Computed values

1L-WSSe (Se side down)/Cu(111) interface by r²SCAN+rVV10 => unrelaxed separation energy per unit area 0.731 J m⁻², interfacial spacing 2.60 Å, work function Φ of the contact 5.04 eV, change in vacuum level upon adsorption of the 2D material -0.271 eV
1L-MoS2/TaS2 interface by r²SCAN+rVV10 => unrelaxed separation energy per unit area 0.301 J m⁻², interfacial spacing 3.31 Å, work function Φ of the contact 6.14 eV, change in vacuum level upon adsorption of the 2D material -0.191 eV